Computed values

We ran strained cells' levels (r2SCAN, without spin-orbit coupling) on HgZn4Se5 (R3m) and found that its deformation potential constant for holes is 3.1 eV.
We ran DD-RSH-CAM with spin-orbit coupling on PbGeTeO6 (P312) and found that its computed Eg^dir − Eg (DD-RSH-CAM) is 0.39 eV.
When Dy2PdCu (P21/m) is calculated with r2SCAN, the ΔHf is -0.63 eV/atom.
We ran r2SCAN on LuPtIn (P-62m) and found that its density is 12.93 g/cm^3, its energy relative to the most stable decomposition products is -59 meV/atom, its crystal binding energy relative to isolated atoms is 5.22 eV/atom and its electronic DOS g(EF) is 0.67 per eV per atom.